Computed values

We ran DFT (r2SCAN) on MgZr₃Pd₁₂ (space group P4/mmm, No. 123) and found that its unscreened free-electron (Drude) plasma energy is 3.46 eV, its minimum unscreened plasma energy over polarizations is 2.70 eV, its lowest volume plasmon energy Ep is 9.09 eV, its percentage of solar radiation absorbed by an opaque slab is 44 %, its visible transmittance T_vis at a film thickness of 10 nm is 9 % and its width of the photon-energy range with hyperbolic dispersion is 0.00 eV. We ran DFT (r2SCAN) on La₄RuCu (space group C2/c, No. 15) and found that its unscreened free-electron (Drude) plasma energy is 2.02 eV, its minimum unscreened plasma energy over polarizations is 1.70 eV, its lowest volume plasmon energy Ep is 11.18 eV, its percentage of solar radiation absorbed by an opaque slab is 45 %, its visible transmittance T_vis at a film thickness of 10 nm is 27 % and its width of the photon-energy range with hyperbolic dispersion is 0.00 eV. When AgPd₂Te₄ (space group P2/m, No. 10) is calculated with r²SCAN+rVV10, the unscreened free-electron (Drude) plasma energy is 3.44 eV, the minimum unscreened plasma energy over polarizations is 3.14 eV, the lowest volume plasmon energy Ep is 16.26 eV, the −ε′/ε″ (633 nm) is 0.47, the percentage of solar radiation absorbed by an opaque slab is 38 % and the visible transmittance T_vis at a film thickness of 10 nm is 26 %. When ordered RhSb₀.₅As₀.₅ (space group Pmc2₁, No. 26) is calculated with DFT (r2SCAN), the unscreened free-electron (Drude) plasma energy is 2.88 eV, the minimum unscreened plasma energy over polarizations is 2.28 eV, the lowest volume plasmon energy Ep is 19.60 eV, the percentage of solar radiation absorbed by an opaque slab is 48 %, the visible transmittance T_vis at a film thickness of 10 nm is 22 % and the width of the photon-energy range with hyperbolic dispersion is 0.00 eV. We ran DFT (r2SCAN) on Zr₂PdZn (space group I4/mmm, No. 139) and found that its unscreened free-electron (Drude) plasma energy is 5.99 eV, its minimum unscreened plasma energy over polarizations is 5.54 eV, its lowest volume plasmon energy Ep is 13.96 eV, its −ε′/ε″ (633 nm) is 0.90, its percentage of solar radiation absorbed by an opaque slab is 32 % and its visible transmittance T_vis at a film thickness of 10 nm is 42 %. We ran DFT (r2SCAN) on La₄Cu₂O (space group I4/mmm, No. 139) and found that its unscreened free-electron (Drude) plasma energy is 3.13 eV, its minimum unscreened plasma energy over polarizations is 1.55 eV, its lowest volume plasmon energy Ep is 8.03 eV, its −ε′/ε″ (633 nm) is 0.18, its percentage of solar radiation absorbed by an opaque slab is 44 % and its visible transmittance T_vis at a film thickness of 10 nm is 29 %. We ran DFT (r2SCAN) on Nb2VMo2 (space group R-3m) and found that its unscreened free-electron (Drude) plasma energy is 5.95 eV, its lowest volume plasmon energy Ep is 11.14 eV, its −ε′/ε″ (633 nm) is 0.17, its percentage of solar radiation absorbed by an opaque slab is 31 %, its visible transmittance T_vis at a film thickness of 10 nm is 14 % and its width of the photon-energy range with hyperbolic dispersion is 0.00 eV. When A15 Ta₃Ge (space group Pm-3n, No. 223) is calculated with DFT (r2SCAN), the unscreened free-electron (Drude) plasma energy is 4.16 eV, the lowest volume plasmon energy Ep is 20.40 eV, the percentage of solar radiation absorbed by an opaque slab is 42 %, the visible transmittance T_vis at a film thickness of 10 nm is 17 % and the average interband ε₂ between 800 and 2500 nm is 35. When Ca₅Mg₂Zn₂Ga (space group P4/mbm, No. 127) is calculated with DFT (r2SCAN), the unscreened free-electron (Drude) plasma energy is 3.59 eV, the minimum unscreened plasma energy over polarizations is 3.13 eV, the lowest volume plasmon energy Ep is 10.32 eV, the −ε′/ε″ (633 nm) is 0.95, the percentage of solar radiation absorbed by an opaque slab is 30 % and the visible transmittance T_vis at a film thickness of 10 nm is 41 %. We ran DFT (r2SCAN) on VRh₆Al (space group P4/mmm, No. 123) and found that its unscreened free-electron (Drude) plasma energy is 4.76 eV, its minimum unscreened plasma energy over polarizations is 4.65 eV, its lowest volume plasmon energy Ep is 21.76 eV, its −ε′/ε″ (633 nm) is 0.47, its percentage of solar radiation absorbed by an opaque slab is 27 % and its visible transmittance T_vis at a film thickness of 10 nm is 8 %. When Ac₄Rh₃ (space group C2/m, No. 12) is calculated with DFT (r2SCAN), the unscreened free-electron (Drude) plasma energy is 3.28 eV, the minimum unscreened plasma energy over polarizations is 2.93 eV, the lowest volume plasmon energy Ep is 11.27 eV, the percentage of solar radiation absorbed by an opaque slab is 49 %, the visible transmittance T_vis at a film thickness of 10 nm is 24 % and the width of the photon-energy range with hyperbolic dispersion is 0.00 eV. We ran DFT (r2SCAN) on Sr₅Mg₄Al (space group P4/mmm, No. 123) and found that its unscreened free-electron (Drude) plasma energy is 4.00 eV, its minimum unscreened plasma energy over polarizations is 3.59 eV, its lowest volume plasmon energy Ep is 8.65 eV, its −ε′/ε″ (633 nm) is 0.32, its percentage of solar radiation absorbed by an opaque slab is 35 % and its visible transmittance T_vis at a film thickness of 10 nm is 37 %. We ran DFT (r2SCAN) on Pt₂CoGa (space group I4/mmm, No. 139) and found that its unscreened free-electron (Drude) plasma energy is 5.78 eV, its minimum unscreened plasma energy over polarizations is 5.07 eV, its lowest volume plasmon energy Ep is 15.83 eV, its percentage of solar radiation absorbed by an opaque slab is 41 %, its visible transmittance T_vis at a film thickness of 10 nm is 19 % and its width of the photon-energy range with hyperbolic dispersion is 0.00 eV. When face-centered cubic silver is calculated with DFT (r2SCAN), the unscreened free-electron (Drude) plasma energy is 9.33 eV, the lowest volume plasmon energy Ep is 3.25 eV, the interband threshold energy Eib is 3.31 eV, the extent of the optically clear region above the plasmon energy is 0.05 eV, the −ε′/ε″ (633 nm) is 15 and the percentage of solar radiation absorbed by an opaque slab is 6 %. In experiments on it, the plasma energy is 9.2 eV (Drude fit with constant interband permittivity). We ran DFT (r2SCAN) on Sr2Ag4Al3 (space group Fmmm) and found that its unscreened free-electron (Drude) plasma energy is 4.50 eV, its minimum unscreened plasma energy over polarizations is 4.37 eV, its lowest volume plasmon energy Ep is 10.65 eV, its −ε′/ε″ (633 nm) is 0.45, its percentage of solar radiation absorbed by an opaque slab is 32 % and its visible transmittance T_vis at a film thickness of 10 nm is 28 %. When MnAu6Ge (space group I4/mmm) is calculated with DFT (r2SCAN), the unscreened free-electron (Drude) plasma energy is 5.87 eV, the minimum unscreened plasma energy over polarizations is 5.06 eV, the −ε′/ε″ (633 nm) is 0.55, the percentage of solar radiation absorbed by an opaque slab is 33 %, the visible transmittance T_vis at a film thickness of 10 nm is 28 % and the width of the photon-energy range with hyperbolic dispersion is 0.00 eV. We ran DFT (r2SCAN) on Y₂Au₃Sn (space group Pmm2, No. 25) and found that its unscreened free-electron (Drude) plasma energy is 4.34 eV, its minimum unscreened plasma energy over polarizations is 3.14 eV, its lowest volume plasmon energy Ep is 12.00 eV, its −ε′/ε″ (633 nm) is 0.02, its percentage of solar radiation absorbed by an opaque slab is 43 % and its visible transmittance T_vis at a film thickness of 10 nm is 32 %. When La₂PdGa₃Ge₄ (space group P-4m2, No. 115) is calculated with DFT (r2SCAN), the unscreened free-electron (Drude) plasma energy is 4.82 eV, the minimum unscreened plasma energy over polarizations is 1.73 eV, the lowest volume plasmon energy Ep is 14.06 eV, the −ε′/ε″ (633 nm) is 0.10, the percentage of solar radiation absorbed by an opaque slab is 36 % and the visible transmittance T_vis at a film thickness of 10 nm is 18 %. We ran DFT (r2SCAN) on MnFe₆Co (space group R-3m, No. 166) and found that its unscreened free-electron (Drude) plasma energy is 5.17 eV, its minimum unscreened plasma energy over polarizations is 5.05 eV, its lowest volume plasmon energy Ep is 7.08 eV, its −ε′/ε″ (633 nm) is 0.16, its percentage of solar radiation absorbed by an opaque slab is 39 % and its visible transmittance T_vis at a film thickness of 10 nm is 26 %. We ran DFT (r2SCAN) on ordered In₀.₂₅Ga₀.₆₂₅Al₀.₁₂₅ (space group P-1, No. 2) and found that its unscreened free-electron (Drude) plasma energy is 8.42 eV, its minimum unscreened plasma energy over polarizations is 7.71 eV, its lowest volume plasmon energy Ep is 12.88 eV, its −ε′/ε″ (633 nm) is 1.0, its percentage of solar radiation absorbed by an opaque slab is 16 % and its visible transmittance T_vis at a film thickness of 10 nm is 9 %. When YHfPd₂ (space group R-3m, No. 166) is calculated with DFT (r2SCAN), the unscreened free-electron (Drude) plasma energy is 4.18 eV, the minimum unscreened plasma energy over polarizations is 3.38 eV, the lowest volume plasmon energy Ep is 12.02 eV, the −ε′/ε″ (633 nm) is 0.34, the percentage of solar radiation absorbed by an opaque slab is 43 % and the visible transmittance T_vis at a film thickness of 10 nm is 37 %. When Nb₃Ru (space group P4/mmm, No. 123) is calculated with DFT (r2SCAN), the unscreened free-electron (Drude) plasma energy is 6.03 eV, the minimum unscreened plasma energy over polarizations is 5.77 eV, the lowest volume plasmon energy Ep is 10.79 eV, the −ε′/ε″ (633 nm) is 0.25, the percentage of solar radiation absorbed by an opaque slab is 31 % and the visible transmittance T_vis at a film thickness of 10 nm is 11 %. When HfNb₂Mo₃ (space group P4/mmm, No. 123) is calculated with DFT (r2SCAN), the unscreened free-electron (Drude) plasma energy is 6.92 eV, the minimum unscreened plasma energy over polarizations is 5.91 eV, the lowest volume plasmon energy Ep is 10.77 eV, the −ε′/ε″ (633 nm) is 0.21, the percentage of solar radiation absorbed by an opaque slab is 32 % and the visible transmittance T_vis at a film thickness of 10 nm is 24 %. We ran DFT (r2SCAN) on VFe₂Ru (space group F-43m, No. 216) and found that its unscreened free-electron (Drude) plasma energy is 3.25 eV, its lowest volume plasmon energy Ep is 9.79 eV, its percentage of solar radiation absorbed by an opaque slab is 38 %, its visible transmittance T_vis at a film thickness of 10 nm is 13 % and its average interband ε₂ between 800 and 2500 nm is 52. We ran DFT (r2SCAN) on VNi₁₅Sn₄ (space group P4/mmm, No. 123) and found that its unscreened free-electron (Drude) plasma energy is 1.82 eV, its minimum unscreened plasma energy over polarizations is 1.37 eV, its lowest volume plasmon energy Ep is 16.34 eV, its −ε′/ε″ (633 nm) is 0.47, its percentage of solar radiation absorbed by an opaque slab is 34 % and its visible transmittance T_vis at a film thickness of 10 nm is 21 %. We ran r²SCAN+rVV10 on NaAg₃Cl₆ (space group Cmmm, No. 65) and found that its unscreened free-electron (Drude) plasma energy is 1.27 eV, its minimum unscreened plasma energy over polarizations is 0.84 eV, its lowest volume plasmon energy Ep is 1.58 eV, its extent of the optically clear region above the plasmon energy is 0.20 eV, its percentage of solar radiation absorbed by an opaque slab is 73 % and its visible transmittance T_vis at a film thickness of 10 nm is 78 %. When TiV₆Mn₂ (space group C2/m, No. 12) is calculated with DFT (r2SCAN), the unscreened free-electron (Drude) plasma energy is 4.52 eV, the minimum unscreened plasma energy over polarizations is 3.62 eV, the lowest volume plasmon energy Ep is 10.55 eV, the percentage of solar radiation absorbed by an opaque slab is 37 %, the visible transmittance T_vis at a film thickness of 10 nm is 13 % and the width of the photon-energy range with hyperbolic dispersion is 0.00 eV. We ran DFT (r2SCAN) on Sc₃Mg₂Zn₂ (space group C2/m, No. 12) and found that its unscreened free-electron (Drude) plasma energy is 3.22 eV, its minimum unscreened plasma energy over polarizations is 2.77 eV, its lowest volume plasmon energy Ep is 12.59 eV, its −ε′/ε″ (633 nm) is 0.14, its percentage of solar radiation absorbed by an opaque slab is 43 % and its visible transmittance T_vis at a film thickness of 10 nm is 29 %. We ran DFT (r2SCAN) on RuPdAl₂ (space group P4/mmm, No. 123) and found that its unscreened free-electron (Drude) plasma energy is 4.97 eV, its lowest volume plasmon energy Ep is 19.59 eV, its percentage of solar radiation absorbed by an opaque slab is 47 %, its visible transmittance T_vis at a film thickness of 10 nm is 29 %, its width of the photon-energy range with hyperbolic dispersion is 0.00 eV and its average interband ε₂ between 800 and 2500 nm is 15. When ZrIr₄Zn₂Ga (space group P4/mmm, No. 123) is calculated with DFT (r2SCAN), the unscreened free-electron (Drude) plasma energy is 4.88 eV, the minimum unscreened plasma energy over polarizations is 4.72 eV, the lowest volume plasmon energy Ep is 19.90 eV, the percentage of solar radiation absorbed by an opaque slab is 48 %, the visible transmittance T_vis at a film thickness of 10 nm is 21 % and the width of the photon-energy range with hyperbolic dispersion is 0.00 eV. We ran DFT (r2SCAN) on ordered Ba₀.₅Ca₀.₅Mg₃ (space group Amm2, No. 38) and found that its unscreened free-electron (Drude) plasma energy is 3.38 eV, its minimum unscreened plasma energy over polarizations is 3.33 eV, its lowest volume plasmon energy Ep is 9.55 eV, its −ε′/ε″ (633 nm) is 1.6, its percentage of solar radiation absorbed by an opaque slab is 23 % and its visible transmittance T_vis at a film thickness of 10 nm is 39 %. We ran DFT (r2SCAN) on antiperovskite Co3SnC (space group Pm-3m) and found that its unscreened free-electron (Drude) plasma energy is 2.69 eV, its lowest volume plasmon energy Ep is 16.41 eV, its percentage of solar radiation absorbed by an opaque slab is 53 %, its visible transmittance T_vis at a film thickness of 10 nm is 29 % and its average interband ε₂ between 800 and 2500 nm is 25.